First-principles data

* amorphous SiO2 with 4.1×10¹⁴ OH/cm², bis(cyclopentadienyl)dimethylhafnium adsorbed on a full inhibitor layer of bis(dimethylamino)dimethylsilane (bound by SiMe2(NMe2)2 + H* → SiC4H12N* + C2H7N; 2.1 per nm²), 1.45 nm² supercell, gas pressure 10 Pa: transition-state theory on rev-vdW-DF2//r²SCAN+rVV10 (remark: not checked against measurements; one patch of a glass that a learned potential made; the slab has a lower form; with estimated vibrations) log10 of the equilibrium fractional coverage of the molecular (non-dissociated) precursor state at 250 °C, ignoring its reactions -7.2